First-principles data

| Formula | Space group | Method | Result |
|---|---|---|---|
| Mg4TaPt5 | P4/mmm | r2SCAN meta-GGA | ε″ (interband, 3 eV) 12; ε″ (interband, 5 eV) 6.6 |
| Ru2Zn2P | P4/mbm | r2SCAN meta-GGA | ε″ (interband, 3 eV) 14; ε″ (interband, 5 eV) 10 |
| In₁₁NiLa₃ | P4/mmm, tetragonal | r2SCAN meta-GGA | minimum Ni–In interatomic distance 2.76 angstrom; nearest-neighbour spacing d(In–In) 2.87 angstrom; minimum La–In interatomic distance 3.32 angstrom |
| Pd₆MgSc₅ | Immm, orthorhombic | r2SCAN meta-GGA | ε″ (interband, 0.5 eV) 74; ε″ (interband, 0.75 eV) 33; ε″ (interband, 1 eV) 15; ε″ (interband, 1.25 eV) 8.5; ε″ (interband, 1.5 eV) 5.8; ε″ (interband, 2 eV) 4.7 |